clean In0.5Ga0.5As(110) surface, etch step *AsH2 + *AsH → *As + AsH3(g) (AsH3 forming from AsH2 and a neighbouring AsH; once the site has reacted with 3 HBr), 1.46 nm² supercell by RPBE//r2SCAN+rVV10 (remark: not checked against measurements; a higher saddle may lie on the way; the alloy is an ordered stand-in; the initial surface may have a lower form; the product's form varies between like surfaces) → energy barrier for the back reaction from the adsorbed product complex 0.77 eV
O vacancy near the interface of m-HfO2(001) on a-SiO2, 0.8 Å into the monoclinic HfO2 from interface 2, total charge 0, reaction: among the atoms of the O vacancy + H2, a step that forms Hf-H by r2SCAN (remark: one path at one site in one model; a more direct path may be much lower; a doubtful saddle; no saddle lies above both ends; not checked against measurements) → reverse reaction barrier 1.68 eV
an O vacancy near the interface of amorphous Al2O3 on SnO(001), 1.7 Å into the amorphous Al2O3 from interface 1, total charge +1, reaction: H in the O vacancy → the vacancy + H on a nearby anion by r2SCAN+rVV10 (remark: one path at one site in one model; the products have a lower arrangement; not checked against measurements) → reverse reaction barrier 0.37 eV, reaction energy (negative = exothermic) 1.85 eV
V_O near the a-SiO2/β-Ga2O3(-201) interface, 5.1 Å into the amorphous SiO2 from interface 1, total charge 0, reaction: Si-Si + H2O → Si-OH + H-Si by r2SCAN (remark: one path at one site in one model; an end point may not be fully relaxed; the path dips below its end; not checked against measurements) → reverse reaction barrier 2.60 eV, reaction energy (negative = exothermic) -1.36 eV